Computed values

bond cleavage in (CH3)2NNH2* yielding CH3N(CH2)NH2* and H* on the (111) facet of Rh after preadsorption of 1.9 C5H4Et per nm², 1.57 nm² cell
functional: r2SCAN+rVV10//rev-vdW-DF2
remark: the same calculation in rev-vdW-DF2 missed its lab check on clean surfaces' barriers; the slab's lower magnetic state isn't used; the clean surface's cell may differ in width
energy of the transition state less that on the clean surface, both relative to the gas: 0.68 eV

a shorted capacitor of wurtzite Al0.75Y0.25N (0001) between N-ended HfN(111) electrodes, 8 cation planes thick, ordered alloy with zigzag chains of the rarer cation, rock-salt HfN strained to fit the film, abrupt single-domain model
functional: LDA on r2SCAN+rVV10 geometries
remark: not checked against measurements; an electrode reconstructed
out-of-plane electric field in the film (negative if it opposes the polarization): -4.0 MV/cm

amorphous InZnO_x (In/Zn = 1/3), O atom (bonded to 2 In and 2 Zn; 3.71 Å from the defect) at an O vacancy (charge +2; the missing O was bonded to 1 In and 3 Zn; nearest metals Zn at 2.3 Å, Zn at 2.3 Å, Zn at 2.5 Å, In at 2.5 Å and Zn at 3.1 Å)
functional: r2SCAN meta-GGA
remark: not checked against measurements; a learned potential made the glass; includes a lasting rearrangement of the glass; without the cell's charged background, about 0.2 eV higher per unit of positive charge; with the core hole its sign may differ
initial-state O 1s binding-energy shift (relative to its element's mean in the defect-free film): -0.37 eV
initial-state O 1s binding-energy shift (relative to the same atom without the defect): -0.05 eV

hafnium zirconium oxide HfZrO4 (space group Pc), Hf-site Cr, polar orthorhombic phase, Hf and Zr in alternate (001) planes, charge 0, spin 1, about C1 symmetry, nucleus: Cr with 6 O at 1.79 to 2.15 Å, part of the defect and with the most spin
functional: PBEsol on HSE06 geometries
remark: transition-metal guests' couplings missed their lab check; the orbital term is left out, and may be large
isotropic ⁵³Cr hyperfine coupling a: 26.9 MHz
axial ⁵³Cr hyperfine coupling b (A∥ = a + 2b): -11.0 MHz

selenium-doped cubic BN (space group F-43m), 3.12% N-site substitution, 2.7×10²¹ cm⁻³, periodic array of neutral dopants, at the undoped r2SCAN lattice, no spin-orbit coupling
functional: TASK on r2SCAN geometries
remark: not checked against measurements
shift on doping of the lowest level into which the conduction band edge splits: -0.574 eV
spectral weight of the lowest level into which the conduction band edge splits: 32 %
shift on doping of the second-lowest level into which the conduction band edge splits: -0.113 eV
spectral weight of the second-lowest level into which the conduction band edge splits: 66 %

orthorhombic nickel silicide Ni2Si (space group Pnma), In diffusing by the vacancy mechanism, on Ni's site, paired with a vacancy of Ni, axes b < a < c
functional: RPBE on r2SCAN geometries
remark: the same calculation in r2SCAN missed its lab check
activation energy of diffusion at a fixed vacancy concentration: 0.86 eV

anatase (TiO2), Ti-site Co, charge -1, spin 2, about Cs symmetry
functional: DD-PBE0 on HSE06 geometries
net spin on all the Co atoms: 3.13 electrons
net spin on all the O atoms: 0.78 electrons
net spin on all the Ti atoms: 0.10 electrons

reaction TiF4* → TiF3* + F* on Al-terminated γ-TiAl(110) precovered with 6.6 C2H5 per nm², 1.37 nm² cell
functional: harmonic transition-state theory on rev-vdW-DF2
remark: this method missed its lab check on clean surfaces' barriers; the surface itself rearranges; the layer rearranges into a higher form than its reference, and a lower one may exist; may include a further rebuilding of the surface; any barrier to entering the layer is left out; may be too fast, as any rise to the separated fragments isn't counted
log10 of the reaction probability per collision from the gas (300 °C, if the layer doesn't block it): -5.8